Simulation summary

interstitial C at an asymmetric Σ75 (3 -4 0)/(2 -11 10) GB in fcc Ir, 52.2°, site ranked 3 of 160 by stability with a machine-learned interatomic potential (1 = most stable), 0.9 solute atoms/nm² by GGA-PBEsol (remark: not checked against measurements) => segregation energy from its most stable site in bulk Ir (negative if bound) -1.66 eV